{"compound": "HfAl3Si", "space_group": "I-4m2", "method": "r2SCAN", "theoretical density [g/cm³]": 5.67, "energy relative to competing phases [meV/atom]": 37, "cohesive energy of the solid [eV atom⁻¹]": 4.68, "D(E_F) [per eV per atom]": 0.27}
{"compound": "YNi2Au3", "space_group": "Pm", "method": "the learned potential PET-OMATPES, at its own relaxed structure and not DFT's", "volume V after geometry optimisation with a machine-learned force field [Å^3/atom]": 16.94, "formation energy ΔE_f with structures relaxed and evaluated by a machine-learned interatomic potential [eV atom⁻¹]": -0.450, "MLIP energy above competing phases (MLIP-relaxed structures) [meV/atom]": 63}
{"compound": "CuTi2MoO6", "space_group": "P-1", "method": "r2SCAN+U", "magnetic moment [μB per atom]": 0.30}
{"compound": "Cs4SiI3", "space_group": "I-43m", "system": "(210) surface plane", "method": "r2SCAN", "surface formation energy [J/m²]": 0.13}
{"compound": "HgCd2BeTe4", "space_group": "P-42m", "method": "r2SCAN+rVV10", "cell volume per atom [Å^3/atom]": 29.9}
{"compound": "CuZr2O5", "space_group": "P2_12_12_1", "method": "r2SCAN", "magnetic moment [μB per atom]": 0.00}
{"compound": "ScAl3Mo4O12", "space_group": "R-3", "method": "r2SCAN+U", "theoretical density [g/cm³]": 5.51, "energy relative to competing phases [meV/atom]": 38}
{"compound": "Ta2Ir5Si", "space_group": "Cmc21", "method": "r2SCAN", "cell volume per atom [Å^3/atom]": 14.9}
{"compound": "Ti3BO", "space_group": "Pnma", "system": "(101) surface", "method": "PBEsol", "surface formation energy [J/m²]": 2.61}
{"compound": "Ta4FeSi", "space_group": "P4/mcc", "method": "r2SCAN with spin-orbit coupling, self-consistent", "K (self-consistent r2SCAN+SOC) [MJ/m³]": -3.11, "E_MCA per magnetic atom (self-consistent r2SCAN+SOC) [meV]": -1.862}
{"compound": "MgNb2N4", "space_group": "Ima2", "method": "r2SCAN", "magnetic moment [μB per atom]": 0.00}
{"compound": "Zr5Co2Pd13", "space_group": "P4/m", "method": "r2SCAN", "magnetic moment [μB per atom]": 0.05}